amorphous SiO2 with 4.1 OH per nm², C atom (in a molecule with no bond to the surface; bonded to 3 H and C; C-C 1.50 Å; one of 2 alike) of intact adsorbed (2,4-dimethylpentadienyl)(ethylcyclopentadienyl)ruthenium, coverage 0.69 per nm² by PBEsol ΔSCF on r2SCAN+rVV10 geometries (remark: its lab check passed, but had no case like this; one small patch, and a learned potential made the glass; the surface is metastable, as it has a lower form) -> core-level C 1s binding energy (from the vacuum level of the adsorbate-free surface, calibrated to one measured line) 290.31 eV